Computed values

When A15 Mo₃Sn is calculated with r2SCAN, from the optical spectrum, the conduction-electron plasma energy is 5.38 eV.

When the Ca-In-Sn compound Ca₃In₄Sn (Cmcm, no. 63) is calculated with r2SCAN+rVV10, the theoretical density is 5.22 g/cc, the decomposition energy ΔEd (compound minus competing phases) is 49 meV atom⁻¹, the cohesion energy is 3.18 eV per atom and the Fermi-level density of states is 0.37 per eV per atom.